{"formula": "Al3PAs2", "sg": "P3m1", "case": "using the Ga3PAs2 cell parameters", "xc": "DFT (PBEsol)", "hole effective mass mh* harmonically averaged over directions [m_e]": 0.273, "G_VRH [GPa]": 41.47, "VRH Young's modulus [GPa]": 106.3, "elastic stiffness c11 [GPa]": 145.1, "elastic stiffness c12 [GPa]": 53.94}
{"formula": "Cs3KAg2Sb2 (cesium potassium silver antimonide)", "sg": "Pm", "xc": "DFT (PBE)", "remark": "doubtful", "hole effective mass mh* harmonically averaged over directions [m_e]": 1.848}
{"formula": "Cs2AgGaCl6", "sg": "P-3m1", "case": "+2.4% uniaxial strain along [0001]", "xc": "DFT (PBE)", "remark": "doubtful", "hole effective mass mh* harmonically averaged over directions [m_e]": 4.463}
{"formula": "PbAl2TiO6 (lead aluminum titanium oxide)", "sg": "P4/mmm", "case": "P = 2.5 GPa", "xc": "mBJ", "remark": "doubtful", "hole effective mass mh* harmonically averaged over directions [m_e]": 0.451}
{"formula": "Mo4SSe7", "sg": "Pm", "case": "under uniaxial strain of +2.4% in the [100] direction, other dimensions fixed", "xc": "rev-vdW-DF2", "hole effective mass mh* harmonically averaged over directions [m_e]": 0.901, "elastic strain energy [meV per atom]": 6.168, "σ (uniaxial, tension positive) [GPa]": 3.865}
{"formula": "LaHfNO2", "sg": "I212121", "xc": "DFT (PBEsol)", "hole effective mass mh* harmonically averaged over directions [m_e]": 1.148}
{"formula": "Ga2AlBAs4", "sg": "Pm", "case": "-1.5% uniaxial deformation along [100]", "xc": "revPBE+D3(BJ)", "hole effective mass mh* harmonically averaged over directions [m_e]": 0.130}
{"formula": "KCuO", "sg": "P4/mmm", "xc": "DFT (PBE)", "remark": "doubtful", "hole effective mass mh* harmonically averaged over directions [m_e]": 1.623}
{"formula": "Pb2HfSnO6 (lead hafnium tin oxide)", "sg": "I4mm", "case": "P = 2 GPa", "xc": "DFT (PBEsol)", "hole effective mass mh* harmonically averaged over directions [m_e]": 0.638}
{"formula": "CsCl-type TlBr", "xc": "DFT (PBEsol)", "hole effective mass mh* harmonically averaged over directions [m_e]": 0.307, "expt.": "hole mass = 0.7 m_e (cubic, polaron)"}
{"formula": "InGaS2 (indium gallium sulfide)", "sg": "P-3m1", "xc": "optB88-vdW", "hole effective mass mh* harmonically averaged over directions [m_e]": 0.234}
{"formula": "GaNO4", "sg": "I-4", "xc": "DFT-LDA", "hole effective mass mh* harmonically averaged over directions [m_e]": 2.570, "G_VRH [GPa]": 24.50, "VRH Young's modulus [GPa]": 64.78, "elastic stiffness c11 [GPa]": 97.91, "elastic stiffness c12 [GPa]": 27.85}
{"formula": "GaAl7P8 (gallium aluminum phosphide)", "sg": "Pm", "case": "under uniaxial strain of +2% in the [010] direction, other dimensions fixed", "xc": "LAK", "hole effective mass mh* harmonically averaged over directions [m_e]": 0.477}
{"formula": "MgPbZnS3 (magnesium lead zinc sulfide)", "sg": "P3m1", "xc": "DFT-LDA", "hole effective mass mh* harmonically averaged over directions [m_e]": 0.368}
{"formula": "cubic ZrO2", "sg": "Fm-3m", "case": "P = 1.5 GPa", "xc": "RPBE", "hole effective mass mh* harmonically averaged over directions [m_e]": 0.714}
{"formula": "BaTiO2S", "sg": "P4/mmm", "xc": "r2SCAN meta-GGA", "hole effective mass mh* harmonically averaged over directions [m_e]": 0.620}